Within r2SCAN, MnRu₄Ir (Pm, #6) (remark: doubtful: it includes the strain energy of another functional's geometry) is found to have an alloy formation enthalpy from the P2/m parent compounds MnIr₅ and MnRu₅ of -19.38 meV atom⁻¹.